Crystal  Space group  System  Functional  Remark  ¹⁷O A-tensor eigenvalue of smallest magnitude [MHz]  Principal component of A(¹⁷O) with the second-largest magnitude [MHz]  Oxygen-17 hyperfine interaction tensor eigenvalue farthest from zero [MHz]  Core-polarisation term of the isotropic ¹⁷O HFCC [MHz]
4H-SiC  P63mc  Ti on Si's site next to interstitial O, 4H polytype, charge -1, spin 1/2, on the quasi-cubic site of Si, about Cs symmetry, nucleus: O with 1 C at 1.40 Å, 1 Si at 1.62 Å and 1 Ti at 1.95 Å, part of the defect, 1.95 Å from the atom with the most spin  hybrid DFT (HSE06)  this charge is never the stable one; sensitive to the k-mesh  -20.0  -20.2  -22.7  -0.40
tetragonal SrTiO3  I4/mcm  Mg on Ti's site next to interstitial H, charge 0, spin 1/2, about C1 symmetry, nucleus: O with 2 Ti at 1.92 to 2.05 Å and 2 Sr at 2.66 to 2.69 Å, 2.55 Å from the atom with the most spin  hybrid DFT (HSE06)  this charge is never the stable one; some of the distortion may be the host's own  1.62  2.14  -67.7  20.3
beta-Ga2O3  C2/m  (V_Ga + Sn_Ga) complex, charge -1, spin 1/2, on the Ga site with 4 O at a mean 1.84 Å and the Ga site with 4 O at a mean 1.84 Å, about Cs symmetry, nucleus: O with 2 Ga at 1.98 to 1.99 Å, with the most spin  hybrid DFT (HSE06)  this charge is never the stable one  88.4  90.8  -317  116
corundum (Al2O3)  -  (H_i + Hf_Al) complex, charge +1, spin 1/2, about C1 symmetry, nucleus: O with 3 Al at 1.85 to 2.00 Å and 1 Hf at 1.99 Å, 2.33 Å from the atom with the most spin  hybrid DFT (HSE06)  this charge is never the stable one  0.58  0.81  -11.7  2.88